DFT results

crystal	space group	case	functional	remark	maximum zone-center phonon frequency (no LO-TO splitting) [cm⁻¹]
Ta2W4Mo	R-3m, #166	+1.6% uniaxial strain along [0001]	DFT (r2SCAN)	without LO-TO splitting	240
Ba2TaSnO6	P4/mmm, #123	-1.5% uniaxial strain along [110]	DFT (r2SCAN)	without LO-TO splitting	625